Computed values

The band of the C-H stretch of CH bonded to two C and Hf (5 modes per cell) at the reacting site after the step O-Hf(C5H5)(NMe2)2* → O-HfH(C5H5)(NMe2)* + MeN=CH2 (earlier: HfCp(NMe2)3 binds at O-H and loses NMe2 as HNMe2) on α-cristobalite SiO2(101) with 4.9 single silanols per nm² (1.6 nm² cell) was studied in DFT (PBEsol) (remark: not checked against measurements; the product may have lower forms; rough, from few k-points), where its infrared intensity (per cell, summed over both in-plane directions) equals 17 km/mol.

A Ga atom (neighbours O at 1.83, 1.91, 1.91, 1.92 and 2.15 Å; nearest metal Ga at 2.96 Å; 4.05 Å from the defect) at an O vacancy (charge +1; the missing O was bonded to 3 Ga; nearest metals Ga at 1.7 Å, Ga at 2.0 Å, Ga at 2.3 Å, Ga at 3.1 Å and Ga at 3.2 Å) in non-crystalline Ga2O3 was studied in LAK on r2SCAN geometries (remark: not checked against measurements; a learned potential made the glass; the isotropic part lacks core polarization; this form is never the stable one in HSE06), where its isotropic ⁶⁹Ga hyperfine coupling equals 35.7 MHz, its principal ⁶⁹Ga hyperfine value (smallest in size) equals 34.2 MHz, its principal ⁶⁹Ga hyperfine value (middle in size) equals 34.3 MHz and its principal ⁶⁹Ga hyperfine value (largest in size) equals 38.5 MHz.

the ilmenite polymorph of GdAlO3 (relaxed to zero stress, R-3 symmetry) was studied in r2SCAN+rVV10 (remark: not checked against measurements; the ilmenite-type cell's phonons weren't tested), where its shortest lattice constant equals 5.215 Å, its middle lattice constant equals 5.215 Å, its longest lattice constant equals 14.497 Å, its volume per formula unit equals 56.91 Å³ and its largest displacement from an ideal site equals 0.12 Å.

The reaction Ni(CH3CN)* + CH3CN(g) → Ni(CH3CN)2* at a top Ni atom (originally bonded to 5 Cl) on NiCl2(10-14) (1.44 nm² cell) was studied in HSE06-D3(BJ)//r2SCAN+rVV10 (remark: not checked against measurements), where its reaction energy of the ligand's uptake equals 0.06 eV.